DFT results

Q: What does rev-vdW-DF2 give for CHCC adsorbed on W(110)?
A: The shortest C-W distance (adsorbate C, surface W) is 2.04 Å, the longest C-C bond length in the adsorbate is 1.48 Å and the internal C-H bond length of the adsorbate is 1.10 Å.